AlPd4U (F-43m, #216) by HSE06 hybrid DFT (remark: doubtful: a missing or small moment may come from starting with too little spin, or none) → electronic DOS in a window of about ±0.2 eV centered on the Fermi energy 0.662 states/eV per atom
B5P2AsSb2 (R3m, #160) by PET-MAD-S 1.6 (machine-learned potential) (remark: without LO-TO splitting) → highest Γ-point phonon frequency 787 cm^-1
SnVNb2Se8 (P3m1, #156) by TM (remark: doubtful: it includes the strain energy of another functional's geometry) → E_f -0.69 eV atom⁻¹
AgCo7Nb3Ti (R3m, #160) by DFT (PBEsol) → E_f -0.08 eV atom⁻¹